Calculated properties

Formula  Symmetry  Case  Functional  Remark  Result
monoclinic CuAlSeTe  Cc, #9  -  r²SCAN  -  hole mass (harmonic mean over directions) 0.357 m_e; shear modulus (Hill average) 29.23 GPa; Young's modulus (Hill average) 75.94 GPa; Poisson's ratio (Hill average) 0.299; longitudinal speed of sound in a polycrystal 4.488 km/s; transverse speed of sound in a polycrystal 2.403 km/s
orthorhombic Ag2GeS2Se  Cmc21, #36  -  r²SCAN  doubtful  hole mass (harmonic mean over directions) 0.832 m_e
monoclinic SrYCuS3 (strontium yttrium copper sulfide)  P21/m, #11  -  r2SCAN+D3(BJ)  doubtful  hole mass (harmonic mean over directions) 1.153 m_e
triclinic PbBiPO5  P-1, #2  -  r2SCAN+rVV10  doubtful  hole mass (harmonic mean over directions) 2.125 m_e
tetragonal Pb5SSe2Te2  I4mm, #107  -  r²SCAN  -  hole mass (harmonic mean over directions) 0.228 m_e
tetragonal La2Ni2O5 (lanthanum nickel oxide)  P42/m, #84  -  r2SCAN+rVV10  doubtful  hole mass (harmonic mean over directions) 7.481 m_e
trigonal KCaBiI6 (potassium calcium bismuth iodide)  P312, #149  -  r2SCAN+D3(BJ)+SOC  -  hole mass (harmonic mean over directions) 4.025 m_e
CdHg4ZnS6  Cm  -  r²SCAN  -  hole mass (harmonic mean over directions) 0.159 m_e
monoclinic Al2Si2O7  P21/c, #14  -  N12-SX  doubtful  hole mass (harmonic mean over directions) 3.278 m_e
tetragonal CdZn4Te5 (cadmium zinc telluride)  I-4, #82  -  GGA-PBEsol  -  hole mass (harmonic mean over directions) 0.175 m_e; shear modulus (Hill average) 21.66 GPa; Young's modulus (Hill average) 56.53 GPa; elastic constant C11 72.16 GPa; elastic constant C12 33.47 GPa
monoclinic CdHgMgO3 (cadmium mercury magnesium oxide)  Cc, #9  -  r²SCAN  -  hole mass (harmonic mean over directions) 0.526 m_e; energy of mixing from Hg2MgO3 and Cd2MgO3 in the Cmc21 structure -2.602 meV/atom
CaCu2GeS4  I-42m  -  GGA-PBEsol  -  hole mass (harmonic mean over directions) 0.787 m_e; shear modulus (Hill average) 15.49 GPa; Young's modulus (Hill average) 43.16 GPa; elastic constant C11 103.6 GPa; elastic constant C12 75.51 GPa
hexagonal InAl2P2As  P63mc, #186  -  GGA-PBEsol  -  hole mass (harmonic mean over directions) 0.243 m_e; shear modulus (Hill average) 36.52 GPa; Young's modulus (Hill average) 94.13 GPa; elastic constant C11 126.7 GPa; elastic constant C12 52.20 GPa
monoclinic PbCdBr2I2  C2/m, #12  freestanding sheet, 2L  HSE06+D3(BJ)  doubtful  hole mass (harmonic mean over directions) 0.722 m_e
tetragonal ZnCd2HgTe4 (zinc cadmium mercury telluride)  P-42m, #111  -  r²SCAN  -  hole mass (harmonic mean over directions) 0.163 m_e; energy of mixing from ZnHg3Te4 and ZnCd3Te4 in the P-43m structure 1.532 meV/atom
tetragonal Zn2PAt  I-42d, #122  -  GGA-PBEsol  -  hole mass (harmonic mean over directions) 0.206 m_e; shear modulus (Hill average) 19.29 GPa; Young's modulus (Hill average) 50.78 GPa; elastic constant C11 61.41 GPa; elastic constant C12 34.16 GPa